Simulation summary

formula; symmetry; system; method; remark; dipolar hyperfine constant T for ⁴⁷Ti (A∥ = a_iso + 2T) [MHz]
HfO2; Pca21; Ti on Hf's site, charge +1, spin 1/2, about C1 symmetry, nucleus: Ti with 7 O at 1.89 to 2.26 Å, part of the defect, 2.14 Å from the atom with the most spin; DD-PBE0 on HSE06 geometries; "transition-metal guests' couplings missed their lab check; a lower, rearranged state exists; the electron may be partly the host's own; the orbital term is left out, and may be large"; -0.24